Computed values

Calculations on defect chalcopyrite ZnGa2Te4 [I-4] with GGA-PBE yield a volume per atom of 31.4 Å^3/atom. With GGA-PBE, we obtain for ordered Ga0.5Al1.5O3 [Cm, No. 8] (-1% uniaxial strain along [100]) a maximum first-shell bond length around oxygen of 2.090 angstrom and a mean transverse strain ε_trans of 0.287 %.